Calculated properties

At the G0W0@ωB97X-D3(BJ)//ωB97X-D3(BJ) level, gaseous Si(SH)3 (name: tris(sulfanyl)silicon) (remark: not checked against measurements) shows a binding energy of occupied level 7 (counted from the highest, with levels of like energy grouped) of 12.1 eV, a binding energy of occupied level 8 (counted from the highest, with levels of like energy grouped) of 13.5 eV, a binding energy of occupied level 9 (counted from the highest, with levels of like energy grouped) of 13.9 eV, a binding energy of occupied level 10 (counted from the highest, with levels of like energy grouped) of 14.6 eV, a binding energy of occupied level 11 (counted from the highest, with levels of like energy grouped) of 16.6 eV and a binding energy of occupied level 12 (counted from the highest, with levels of like energy grouped) of 22.7 eV.
According to DD-PBE0, amorphous indium aluminum zinc oxide (In:Al:Zn = 3:1:2 in atomic ratio) with interstitial hydrogen (simulation cell of 154 atoms, sample ID 5, Fermi level at the conduction band bottom, energies vs. ½H2) (remark: a learned potential made the glass; not checked against measurements) has a formation energy at the most stable site (charge +1) of -0.61 eV, a formation energy at the most stable site (charge -1, counting only the hydride at -1) of 0.46 eV and a formation energy at the most stable site (charge -1, as a hydroxyl beside two trapped electrons) of -0.14 eV.
At the r2SCAN level, a Mn interstitial in ordered Hf0.5Zr0.5O2 (P-1) (alloy with an ordered atomic arrangement) (remark: this charge state isn't settled) shows a distance from the Mn atom to its nearest neighbour, O (charge +1) of 1.93 Å.
At the PBEsol ΔSCF on r2SCAN geometries level, a Ti atom (bonded to 5 N at 2.00 to 2.16 Å and 1 F at 2.17 Å; bonded to the added F; in the electrode's outer plane) at F on O's site (2.0 Å into the amorphous HfO2 from the electrode's outer plane) in a stack of TiN(001)/amorphous HfO2/TiN(001) (remark: atoms' shifts narrowly missed their lab check; one small model of the interface; the stack has a lower, rebuilt form) shows a core-level Ti 2p3/2 binding energy (from the Fermi level, calibrated to one measured line) of 455.54 eV, a core-level Ti 2p binding-energy shift (relative to the mean line inside the electrode without the defect) of -0.08 eV, an initial-state part of the Ti 2p shift (relative to the mean line inside the electrode without the defect) of -0.07 eV and a final-state (screening) part of the Ti 2p shift (relative to the mean line inside the electrode without the defect) of -0.01 eV.
According to r2SCAN+rVV10 on rev-vdW-DF2 geometries, an ordered monolayer of the amine C18H39N (R-NH2 → RNH2*, R = octadecyl) on unfunctionalized RuAl(110) (coverage 5.32 molecules nm⁻², 2 per surface cell) (remark: this kind of calculation missed its lab check; r2SCAN+rVV10's magnetism here may be an artefact; such changes were mostly too negative; its size may be too small, as electrons may leak into the layer) has a change in work function on coating of -3.29 eV.
According to r2SCAN+rVV10, the reaction Si-C + HCl → Si-Cl + H-C of one molecule with one Si-C bond in amorphous Si42C10O64 cell representing H-free SiOC with 9 at.% C (one 1.97 Å bond chosen for a low-energy saddle point, first shell 2 O + 2 C around the attacked Si and 4 Si around the leaving C, whose remaining bonds make angles of 84°, 104° and 129° with that bond) (remark: the glass is a bond-switching model) has a theoretical gap of the cell at Γ (before the molecule comes) of 5.29 eV, a theoretical gap of the cell at Γ (with the molecule beside it, before it reacts) of 5.27 eV, a theoretical gap of the cell at Γ (at the transition state) of 4.47 eV and a theoretical gap of the cell at Γ (in the product) of 5.14 eV.
According to HISS, a Ga–vacancy defect pair (Ga(In)–V(In)) in bixbyite indium sesquioxide (Ia-3) (In sites: CN = 6 to O, d_avg = 2.19 Å, and CN = 6 to O, d_avg = 2.19 Å, M = 3 μB (q = +2), 2 μB (q = +1)) (remark: the same atoms are lower as another defect; such values missed their lab check) has an emission width at 0 K (electron capture at charge +2) of 0.50 eV.
According to LAK on r2SCAN geometries, an O atom (neighbours Zn at 1.98 Å (which has 4 O), In at 2.22 Å (5 O), In at 2.27 Å (6 O), In at 2.29 Å (5 O); 2.83 Å from the defect) at interstitial H (charge -1; as H on metal; nearest metals In at 1.7 Å, In at 2.5 Å, In at 3.1 Å, In at 3.3 Å and In at 3.4 Å) in amorphous In-Zn-O with In:Zn = 5:1 (remark: such values missed their lab check; a learned potential made the glass; usually not the lowest form at this charge; includes a lasting rearrangement of the glass) has a quadrupole coupling C_Q of ¹⁷O of 3.61 MHz and a field-gradient asymmetry η of 0.32.
At the PBEsol on r2SCAN geometries level, La on Ti's site (0.3 Å outside the electrode's outer plane that the polarization points towards; nearest its centre are La at 0.0 Å, N at 2.4 Å and O at 2.4 Å) in a stack of o-Hf0.5Zr0.5O2 layer with TiN(111) contacts on both sides and a surplus of 5.6 O atoms per nm² (remark: atoms' shifts narrowly missed their lab check; one small model of the interface; the oxide has a head-to-head domain wall) shows an initial-state N 1s binding-energy shift caused by the defect (one atom 2.4 Å from the defect's centre, the 3rd highest in value of 3 sorts there) of -0.51 eV, an initial-state N 1s binding-energy shift caused by the defect (one atom 2.4 Å from the defect's centre, the 2nd highest in value of 3 sorts there) of -0.42 eV, an initial-state N 1s binding-energy shift caused by the defect (one atom 2.4 Å from the defect's centre, the highest in value of 3 sorts there) of -0.34 eV, an initial-state O 1s binding-energy shift caused by the defect (one atom 2.4 Å from the defect's centre, the lower in value of 2 sorts there) of -0.46 eV, an initial-state O 1s binding-energy shift caused by the defect (mean over 2 atoms 2.4 Å from the defect's centre, the higher in value of 2 sorts there) of -0.31 eV and an initial-state Ti 2p binding-energy shift caused by the defect (one atom 3.1 Å from the defect's centre, the 3rd highest in value of 3 sorts there) of -0.20 eV.
At the r2SCAN level, a pair of hydrogen and oxygen interstitials in columbium (Nb) (Im-3m) (108-site cell, d(H–O) = 3.27 Å, 1 host neighbor in common, CN(H–Nb) = 4, CN(O–Nb) = 6) shows a change in the relaxation volume on pairing of 0.2 Å³, a largest displacement of a host atom of 0.41 Å, a Bader charge of H of -0.67 e, a shortest H-Nb distance of 1.90 Å, a Bader charge of O of -1.38 e and a shortest O-Nb distance of 2.04 Å.
At the RPBE//r2SCAN+rVV10 level, the reaction Br(g) → Br(surface) on W(110) + 10.6 Br/nm² (adsorbed on the bare surface) (cell area 0.85 nm²) (remark: r2SCAN+rVV10 missed its lab check) shows a mean reaction energy (from zero up to this coverage) of -2.43 eV.
According to HSE06, a Si–Sr defect pair (Si(La)–Sr(La)) in hexagonal lanthanum(III) oxide (P-3m1) (charge +1, spin 1/2, about C1 symmetry, nucleus: O with 1 Si at 1.65 Å and 2 La at 2.62 to 2.73 Å, 2.8 Å from the atom with the most spin) (remark: a lower, rearranged state exists) has a net p spin on the atom (in its PAW sphere) of 0.049 electrons.
According to TASK, interstitial H close to the interface between an h-BN overlayer and monolayer WSe2 (monolayer WSe2, 0.5 Å from interface 2, N CN = 1 at q = +1, B CN = 1 at q = -1) (remark: one site in one model; includes a wider rearrangement of the stack; not converged with the cell's size; the same calculation in HSE06 missed its lab check) has a transition level above valence band of monolayer WSe2 (+1/-1) of 1.18 eV.
According to LAK on r2SCAN geometries, an O atom (bonded to 4 Ga; 3.42 Å from the defect) at an O vacancy holding two H (charge +2; as one H on metal and a hydroxyl; the missing O was bonded to 3 Ga; nearest metals Ga at 1.9 Å, Ga at 2.3 Å, Ga at 2.5 Å, Ga at 2.7 Å and Ga at 2.9 Å) in amorphous Ga2O3 (remark: such values missed their lab check; a learned potential made the glass) has a quadrupole coupling C_Q of ¹⁷O of 2.33 MHz.
At the r2SCAN-D4/SMD//B3LYP-D4 with no outer waters level, the aqueous equilibrium [Zr(OH)2(H2O)6]²⁺ + C6H6O ⇌ [Zr(C6H5O)(OH)(H2O)6]²⁺ + H2O (ligand, in any protonation state: phenolate) (remark: not checked against measurements, and ωB97M-V/SMD's mean absolute error on binding constants is 9.3 log units) shows a log10 of the equilibrium constant at 25 °C of 0.9.
According to HSE06-D3(BJ) on r2SCAN+rVV10 geometries, a ZrS2 monolayer on a polar single-layer CuInP2Se6 substrate (√3×√3/1×1 supercell, twist angle 30°, polar layer strained to match, its polarization pointing toward ZrS2, which is on its Cu side) (remark: not checked against measurements) has an electrostatic potential step (vacuum above minus below) of 0.293 V.
According to r2SCAN on r2SCAN+rVV10 geometries, a surface O atom (bonded to 2 Al, and to Si of the adsorbate; 0.2 Å above the adsorbate-free surface's top heavy atom) beside reacted SiMe3(NMe2) (split into C4H12NSi (on Al and O) and CH3 (on Al)) on pristine surface of amorphous Al2O3 (θ = 0.90 nm⁻²) (remark: one small patch, and a learned potential made the glass; other products may be lower) has a Bader charge of O (ground state) of -1.66 e and a Bader charge of O (with the core hole, counting its charge) of -0.95 e.
According to r2SCAN+rVV10, an adsorbed niobium cluster of 4 atoms on clean GaAs(110) (lowest-energy geometry found, no chemical reaction with the support) (remark: this method missed its lab check; an atom lies within the surface; a much lower form counts as reacted only by a slightly stretched bond; a larger cell may hold a lower, longer shape; rests on an intact structure that is metastable against reacting with the surface; the flat form isn't level) has an energy to detach one atom as an isolated adatom of -0.17 eV.
At the DD-PBE0 on HSE06 geometries level, Ge on C's site next to a vacancy of C in C (Fd-3m) (charge +1, spin 1/2, about C2h symmetry, nucleus: C with 4 C at 1.51 to 1.55 Å, 1.51 Å from the atom with the most spin, mean of 4 alike) shows an isotropic ¹³C hyperfine coupling a of -6.49 MHz, an axial ¹³C hyperfine coupling b (A∥ = a + 2b) of 1.76 MHz and a net spin on the atom (in its Voronoi cell) of 0.006 electrons.
According to DD-PBE0 on HSE06 geometries, Pd incorporated on the Ti sublattice in rutile titanium(IV) oxide (P4_2/mnm) (charge -1, spin 1/2, about D2h symmetry, nucleus: Pd with 6 O at 2.02 to 2.11 Å, part of the defect and with the most spin) has a net spin on the atom (in its Voronoi cell) of 0.585 electrons.
According to harmonic transition-state theory on r2SCAN+rVV10//rev-vdW-DF2, the AlI2* + NiCl2* → AlClI2* + NiCl* step on the (10-11) surface of Ni2Al3 with Al termination (remark: the same calculation in rev-vdW-DF2 missed its lab check on barriers; close to its periodic image, so may depend on the cell's size; the barrier may be far too high, as the top wasn't joined to the reactant; no saddle, as the path falls straight to the products) has a log10 of the forward rate constant in s⁻¹ (200 °C, per site at unit coverages) of 6.5, a log10 of the forward rate constant in s⁻¹ (300 °C, per site at unit coverages) of 7.5, a log10 of the forward rate constant in s⁻¹ (400 °C, per site at unit coverages) of 8.2 and a log10 of the backward rate constant in s⁻¹ (300 °C, per site at unit coverages) of 4.9.
According to ωB97M-V//ωB97X-D3(BJ), an intermediate of the gas-phase ligand exchange MgCp2 + AlH3 → MgHCp + AlH2Cp (spin singlet, original and newly formed bonds coexisting) (remark: not checked against measurements) has an enthalpy at 298 K relative to the separated reactants of -85.1 kJ/mol.
According to B3LYP-D4/C-PCM with no outer waters, [Cd(C2H3O2)(OH)(H2O)3](aq) (distorted trigonal bipyramidal, singlet, ligand bound by 1 carboxyl O; ligand, in any protonation state: acetate) has a bond length from Cd to the ligand's carboxyl O of 2.224 Å, a bond length from Cd to hydroxide of 2.122 Å, a shortest bond length from Cd to water of 2.364 Å and a longest bond length from Cd to water of 2.439 Å.
At the RPBE//r2SCAN+rVV10 level, the reaction PH3(g) + CH3* → PH2* + CH4(g) (exchange with a surface group; the molecule's H atom bonds to the surface group's C atom, and the rest of the molecule stays on the surface) at a surface In atom on otherwise uncovered (110) surface of InSb (neighbouring Sb site occupied by H, cell area 1.80 nm²) (remark: not checked against measurements) shows an activation barrier (from the adsorbed state) of 1.18 eV, a transition-state energy (relative to the separated reactants) of 1.05 eV and a reverse barrier (from the adsorbed products) of 1.57 eV.
According to r2SCAN, La on Ti's site in RuTi (Pm-3m) (rich limits set by the pure elements or spontaneous vacancies, ignoring other compounds) (remark: not checked against measurements) has a solution energy (Ru-rich, La from bulk La) of 2.25 eV and a solution energy (Ti-rich, La from bulk La) of 3.95 eV.
At the r2SCAN+rVV10 level, N/a-HfO2 (bare surface) (θ = 0.84 nm⁻²) (remark: one small patch, and a learned potential made the glass; a bond of the surface opens) shows a deformation energy of the surface of 2.87 eV, an interaction energy of the deformed adsorbate and surface of -4.87 eV, a nonlocal dispersion term of the adsorption energy of -0.11 eV, a zero-point energy change on adsorption of 0.11 eV and a highest harmonic wavenumber of the adsorbate of 1141 cm-1.
At the PBEsol (partly with r2SCAN force constants) + T-matrix and Boltzmann transport level, Cl incorporated on the C sublattice in 4H-carborundum (4H, hex. C site, net charge -1, excl. free-carrier scattering, orientation avg.) (remark: the same calculation in r2SCAN missed its lab check on dopants that give free carriers; the defect's scattering is probably a little low; from a small supercell, whose images affect the defect strongly) shows a threshold defect concentration (lowering the lattice thermal conductivity at 300 K by 10%) of 3.6e+18 cm⁻³ and a threshold defect concentration (lowering the lattice thermal conductivity at 300 K by 50%) of 6.6e+19 cm⁻³.
According to r2SCAN, an O atom (of a hydroxyl; neighbours Ga at 2.10 Å (which has 5 O), Zn at 2.14 Å (5 O), In at 2.19 Å (6 O); H at 0.971 Å; 0.97 Å from the defect) at interstitial H (charge -1; as a hydroxyl; nearest metals Ga at 2.3 Å, Ga at 2.5 Å, Ga at 2.6 Å, Zn at 2.6 Å and In at 2.6 Å) in amorphous In-Ga-Zn oxide (In:Ga:Zn = 2:1:2) (remark: not checked against measurements; a learned potential made the glass; metals trap two of the electrons, and in HSE06 such forms are almost never as stable as charge +1; includes a lasting rearrangement of the glass; without the cell's charged background, about 0.2 eV higher per unit of positive charge; with the core hole its sign may differ) has an initial-state O 1s binding-energy shift (relative to its element's mean in the defect-free film) of 0.76 eV and an initial-state O 1s binding-energy shift (relative to the same atom without the defect) of 0.52 eV.
At the ωB97M-V/C-PCM//B3LYP-D4 level, Si–Ge bond cleavage in Si(GeH3)(OH)2-GeH3 (a cluster model of SiGe) by F⁻ in aqueous solution (associative pathway, 4 additional explicit waters, etchant concentration 1 mol/L) (remark: this method missed its lab check; the change with temperature is unreliable; ωB97M-V's barriers for Ge and SiGe are far above those from measured etch rates) shows a log10 of the Eyring rate per bond in s⁻¹ (80 °C, 1 mol/L of etchant) of 7.7.
According to r2SCAN, amorphous indium hafnium zinc oxide (In:Hf:Zn = 3:1:2 in atomic ratio) with interstitial hydrogen (hydroxyl O bridging Zn at 1.97 Å, In at 2.30 Å and Hf at 2.32 Å, 1.8 Å between H and the next-closest O, defect in the -1 state) (remark: a learned potential made the glass; this method's wavenumbers just missed their lab check) has a harmonic O-H stretch wavenumber of 3314 cm-1, a O-H bond length of 0.986 Å and a Bader charge of H of 0.60 e.
According to PBEsol, the band of the Hf-N stretch of N bonded to two C and Hf (mixed with the skeletal bend at N bonded to two C and Hf; N-C stretch of CH2 bonded to C and N; the lower in wavenumber of 2 such; 2 modes per cell) at the reacting site before the step O-H* + O-Hf(NEtMe)3* → (O)2Hf(NEtMe)2* + HNEtMe (earlier: Hf(NEtMe)4 binds at O-H and loses NEtMe as HNEtMe) on amorphous SiO2 surface with 4.1 OH groups per nm² (simulation cell of 1.5 nm²) (remark: not checked against measurements; one small patch, and a learned potential made the glass; rough, from few k-points) has an infrared intensity (per cell, summed over both in-plane directions) of 59 km/mol.
According to RPBE on r2SCAN geometries, Hf incorporated on the Nb sublattice in Nb4N3 (I4/mmm) (most stable of the symmetry-inequivalent sites) (remark: not checked against measurements) has a solution energy (against bulk Hf and bulk Nb) of -0.99 eV.